Simulation summary

bare TiN(100), reaction CCTBA → Co2(CO)6* + C6H10* (CCTBA = dicobalt hexacarbonyl tert-butylacetylene) at a full inhibitor layer of butanethiol (bound by BuSH → C4H9S* + ½ H2; 5.6 per nm²), 1.78 nm² cell by r2SCAN+rVV10 (remark: not checked against measurements; a structure isn't fully relaxed; a surface atom is drawn up, over an unknown barrier; from a constrained structure, not a true saddle; its electronic state is in doubt; the reference layer relaxed to a lower form) → transition-state energy (relative to the separated reactants) 6.32 eV, activation barrier (from the adsorbed state) 6.91 eV
bare Cu(111), reaction HfCp(NMe2)3 → Hf(C5H5)(NMe2)2* + NMe2* (HfCp(NMe2)3 = (cyclopentadienyl)tris(dimethylamido)hafnium) at a full inhibitor layer of octylphosphonic acid (bound by OctPO3H2 → PC8H18O3* + ½ H2; 5.4 per nm²), less one molecule per cell,, 1.48 nm² cell by r2SCAN+rVV10 (remark: not checked against measurements; a surface atom is drawn up, over an unknown barrier; from a constrained structure, not a true saddle; the inhibitors move aside, over an unknown barrier; the reference layer relaxed to a lower form) → transition-state energy (relative to the separated reactants) 4.42 eV, activation barrier (from the adsorbed state) 5.02 eV, shift of the transition-state energy by the inhibitor (inhibited less uninhibited surface, each at its best site) 5.19 eV
bare Ru(0001) surface, reaction RuO4 → RuO3* + O* at a full inhibitor layer of benzenethiol (bound by PhSH → C6H5S* + ½ H2; 1.9 per nm²), less one molecule per cell,, A = 1.57 nm² per cell by rev-vdW-DF2//r2SCAN+rVV10 (remark: not checked against measurements; from a constrained structure, not a true saddle; its electronic state is in doubt) → transition-state energy (relative to the separated reactants) -4.58 eV, shift of the transition-state energy by the inhibitor (inhibited less uninhibited surface, each at its best site) -0.04 eV
bare W(110), reaction Hf(OtBu)4 → C16H35HfO4* + H* (by C-H scission; Hf(OtBu)4 = tetrakis(tert-butoxo)hafnium) at a full inhibitor layer of butanethiol (bound by BuSH → C4H9S* + ½ H2; 6.1 per nm²), 1.48 nm² cell by optB88-vdW//r2SCAN+rVV10 (remark: not checked against measurements; from a constrained structure, not a true saddle) → transition-state energy (relative to the separated reactants) 5.86 eV, activation barrier (from the adsorbed state) 6.78 eV, shift of the transition-state energy by the inhibitor (inhibited less uninhibited surface, each at its best site) 8.21 eV
amorphous Al2O3 film surface with an areal OH density of 7.2/nm², reaction [C8H11O2Si]* + Mo(CO)6 → [C8H11O2Si]Mo(CO)5* + CO at a full inhibitor layer of trimethoxy(phenyl)silane (bound by SiPh(OMe)3 + H* → SiC8H11O2* + CH4O; 1.8 per nm²), less one molecule per cell,, A = 1.11 nm² per cell by optB88-vdW//r2SCAN+rVV10 (remark: not checked against measurements; one patch of a glass that a learned potential made; the slab has a lower form) → transition-state energy (relative to the separated reactants) 0.47 eV, activation barrier (from the adsorbed state) 1.46 eV, reaction energy (from the separated reactants to the adsorbed products) -0.09 eV, reaction energy (from the separated reactants to the separated products) 0.16 eV
amorphous SiO2 with 4.1 OH per nm², reaction O-H* + HfCl4 → O-HfCl3* + HCl at a full inhibitor layer of benzoic acid (bound by PhCOOH + OH* → C7H5O2* + H2O; 3.4 per nm²), 1.45 nm² cell by optB88-vdW//r2SCAN+rVV10 (remark: not checked against measurements; one patch of a glass that a learned potential made; the slab has a lower form) → transition-state energy (relative to the separated reactants) 0.80 eV, activation barrier (from the adsorbed state) 1.84 eV, shift of the transition-state energy by the inhibitor (inhibited less uninhibited surface, each at its best site) 1.49 eV, reaction energy (from the separated reactants to the adsorbed products) 0.73 eV, reaction energy (from the separated reactants to the separated products) 0.33 eV
bare TiC(100), reaction Hf(NMe2)4 → C8H23HfN4* + H* (by C-H scission; Hf(NMe2)4 = tetrakis(dimethylamido)hafnium) at a full inhibitor layer of butanethiol (bound by BuSH → C4H9S* + H*; 2.5 per nm²), less one molecule per cell,, 1.21 nm² cell by optB88-vdW//r2SCAN+rVV10 (remark: not checked against measurements) → transition-state energy (relative to the separated reactants) -0.03 eV, shift of the transition-state energy by the inhibitor (inhibited less uninhibited surface, each at its best site) 1.33 eV, reaction energy (from the separated reactants to the adsorbed products) -0.15 eV
amorphous MoO3 slab with a surface OH density of 4.1 per nm², modeling the native oxide on molybdenum, reaction Ru(EtCp)2 → C14H17Ru* + H* (by C-H scission; Ru(EtCp)2 = bis(ethylcyclopentadienyl)ruthenium) at a full inhibitor layer of (dimethylamino)trimethylsilane (bound by SiMe3(NMe2) + H* → SiC3H9* + C2H7N; 2.7 per nm²), less one molecule per cell,, A = 1.46 nm² per cell by r2SCAN+rVV10 (remark: not checked against measurements; a lower path may exist; a surface atom is drawn up, over an unknown barrier; from a constrained structure, not a true saddle; one patch of a glass that a learned potential made) → transition-state energy (relative to the separated reactants) 0.04 eV, activation barrier (from the adsorbed state) 1.16 eV, shift of the transition-state energy by the inhibitor (inhibited less uninhibited surface, each at its best site) -0.02 eV
dimerized Si(100)-(2×1) slab bearing one NH2 per dimer along one side of the row and one H per dimer along the other, reaction [C4H9S]* + MoCl5 → Cl* + [C4H9S]MoCl4 at a full inhibitor layer of butanethiol (bound by BuSH + NH2* → C4H9S* + NH3; 3.4 per nm²), less one molecule per cell,, A = 1.18 nm² per cell by rev-vdW-DF2//r2SCAN+rVV10 (remark: not checked against measurements; an unconfirmed saddle) → transition-state energy (relative to the separated reactants) -0.17 eV, activation barrier (from the adsorbed state) 0.95 eV
bare Pt(111) surface, reaction [C4H9O3P]H* + HfCl4 → [C4H9O3P]HfCl3* + HCl at a full inhibitor layer of butylphosphonic acid (bound by BuPO3H2 → PC4H10O3* + ½ H2; 4.8 per nm²), A = 1.67 nm² per cell by r2SCAN+rVV10 (remark: not checked against measurements; from a constrained structure, not a true saddle) → transition-state energy (relative to the separated reactants) -0.22 eV, activation barrier (from the adsorbed state) 0.75 eV
amorphous HfO2 film surface with an areal OH density of 6.7/nm², reaction O-H* + Hf(NMe2)4 → O-Hf(NMe2)3* + HNMe2 (Hf(NMe2)4 = tetrakis(dimethylamido)hafnium) at a full inhibitor layer of 1-hexyne (bound by BuCCH + OH* → C6H9* + H2O; 5.0 per nm²), less one molecule per cell,, A = 1.19 nm² per cell by rev-vdW-DF2//r2SCAN+rVV10 (remark: not checked against measurements; a surface atom is drawn up, over an unknown barrier; an unconfirmed saddle; one patch of a glass that a learned potential made) → transition-state energy (relative to the separated reactants) 1.05 eV, activation barrier (from the adsorbed state) 1.74 eV, shift of the transition-state energy by the inhibitor (inhibited less uninhibited surface, each at its best site) 2.72 eV
La2O3(0001) (hexagonal, hydroxylated, 10.0 OH/nm²), reaction Ru(tmm)(CO)3 → RuC7H6O3* (in which the surface's O-H bond parts; Ru(tmm)(CO)3 = tricarbonyl(trimethylenemethane)ruthenium), A = 1.20 nm² per cell by optB88-vdW//r2SCAN+rVV10 (remark: r2SCAN+rVV10 missed its lab check on barriers; the slab has a lower form; the surface has many forms, and lower ones may exist) → transition-state energy (relative to the separated reactants) -0.22 eV